Computed values

[HSE06 on r2SCAN geometries] amorphous In-Ga oxide (In:Ga = 1:1), In atom (neighbours O at 2.05, 2.10, 2.14 and 2.35 Å; H at 1.80 Å; nearest metal Ga at 3.15 Å; 1.8 Å from the defect) at interstitial H (charge -1; as H on metal; nearest metals In at 1.8 Å, In at 2.0 Å, Ga at 3.1 Å, Ga at 3.5 Å and Ga at 3.7 Å) (remark: such values missed their lab check, which had only other elements; a learned potential made the glass; usually not the lowest form at this charge): ¹¹⁵In NMR quadrupolar coupling parameter C_Q = 191 MHz, quadrupolar asymmetry = 0.43
[r2SCAN on HSE06 geometries] α-Al2O3 [R-3c], Zn on Al's site next to Zn on Al's site, charge -1, spin 1/2, about C1 symmetry, nucleus: O with 3 Al at 1.82 to 1.92 Å and 1 Zn at 1.95 Å, 2.65 Å from the atom with the most spin (remark: HSE06, which gave the structure, may spread the hole too far): ¹⁷O NQCC = 2.17 MHz, spin density integrated over the atom's Voronoi cell = 0.023 electrons
[PBEsol ΔSCF on r2SCAN+rVV10 geometries] clean (001) face of HfO2 in the monoclinic phase, Cl atom (in ClF; bonded to F, and to O of the surface) of reacted ClF3 (split into ClF (on O) and 2 × F (on Hf)), coverage 0.95 per nm² (remark: not checked against measurements; the surface is metastable, as it has a lower form; other products may be lower; less sure, as electrons probably drifted into a level that the hole pulls down): Cl 2p3/2 core-level shift with respect to Cl bound to 3 F atoms in gaseous ClF3 = -3.39 eV
[r2SCAN+rVV10] Ge(100)-(2×1), with one OH and one H on each dimer, and every OH on the same side of the row, etch step (*Ge)2(*GeH)Ge(OH) + HCl(g) → (*Ge)(*GeH)GeCl(OH) + *GeH (HCl breaking the Ge-Ge back bond), at the Ge that starts bonded to O at 1.80, Ge at 2.44, Ge at 2.45 and Ge at 2.52 Å, whose 2.45 Å bond breaks, 1.28 nm² cell (remark: its k-points omit Γ, so the gap may be too wide): vacuum-referenced highest occupied eigenvalue of the slab prior to the step = -5.08 eV, pre-reaction lowest unoccupied energy level of the slab with respect to vacuum = -3.68 eV
[ωB97X-D3(BJ)] reactant-side complex (gas-phase ligand exchange, RhH2Cl + SiH4 → RhH3 + SiH3Cl), singlet: Rh-Cl internuclear distance for the bond broken in going from reactants to products = 2.24 Å, bond order (Mayer) of the Rh–Cl bond broken on going from reactants to products = 0.89, Si-H internuclear distance for the bond broken in going from reactants to products = 1.70 Å, bond order (Mayer) of the Si–H bond broken on going from reactants to products = 0.43, d(Rh–H) for the bond formed by the reaction = 1.62 Å, Mayer bond order of the Rh–H bond formed in the reaction = 0.51
[r2SCAN+rVV10] Ru(10-10) with 1.1 F per nm² on its terrace, etch step *RuO3 + *F → RuO3F(g) (the Ru is an adatom, and takes F from the terrace), 0.92 nm² cell (remark: not checked against measurements; its electronic state is in doubt; r2SCAN+rVV10's magnetism here may be an artefact; the open-shell product is less sure): product desorption energy = 7.67 eV
[r2SCAN on r2SCAN+rVV10 geometries] bare Si0.5Ge0.5(100), with buckled dimers (p(2×2)), Hf atom (bonded to 4 N, and to 2 Ge of the surface) of intact adsorbed Hf(NMe2)4, coverage 0.82 per nm² (remark: one random arrangement of the alloy; a bond of the surface opens): Hf Bader charge (ground state) = 2.25 e
[r2SCAN molecular dynamics] SiO2 in the α-cristobalite phase with 4.9 F atoms per nm² on its (101) facet, one impact of a neutral 50 eV Ar atom, incident along the normal, aimed at a point 0.1 Å from the highest Si atom, on a line that passes 0.72 Å from F 1.3 Å above the top and 0.10 Å from Si 0.1 Å below the top, slab at 0 K (remark: not checked against measurements; one trajectory, not a mean): exit energy of the reflected Ar = 3.87 eV, fraction of incident energy retained by the reflected Ar = 7.7 %, polar exit angle θf of scattered Ar, measured from the normal = 54 degrees, angle through which the reflected Ar projectile is deflected from its original direction = 126 degrees
[DFT (r2SCAN)] HfZrO4 (hafnium zirconium oxide) [Pc], La_{Hf}-N_{O} complex, an ordered alloy, in its lowest form at each charge (remark: not checked against measurements): relaxation volume ΔV_rel of the 0 charge state = 14.7 Å3, biaxial strain coefficient of the formation energy, (001) plane, tensile strain positive, charge state q = 0 = -187 meV/%, strain derivative of the defect formation energy under uniaxial tension along [100], charge state 0 = -92 meV/%
[HSE06 on r2SCAN geometries] amorphous In-Zn-O with In:Zn = 2:1, O atom (bonded to 4 In at 2.12 to 2.21 Å), defect-free, quenched sample 3 (remark: such values missed their lab check; a learned potential made the glass): C_Q(¹⁷O) = 1.84 MHz
[DFT (LDA)] wurtzite ZnO:Y with 4.17% cation-site substitution and 2.08% of cation sites vacant for charge compensation, stress-free, one quasi-random Zn45Y2O48 cell, single domain (remark: the same calculation in r2SCAN+rVV10 missed its lab check): piezoelectric coefficient d33 = 12.1 pm/V, piezoelectric coefficient d31 = -5.8 pm/V, piezoelectric coefficient d15 = -12.7 pm/V, thin-film piezoelectric coefficient d33,f along c, substrate-clamped = 6.33 pm/V
[r2SCAN+rVV10] wurtzite ZnO co-doped with Na (4.17% of cation sites) and B (4.17% of cation sites), stress-free, one quasi-random Zn44Na2B2O48 cell, uniform polarization reversal through the layered hexagonal structure: mean anion shift relative to the cation sublattice = 1.255 Å, effective charge per anion over the polarisation reversal path = -2.00 e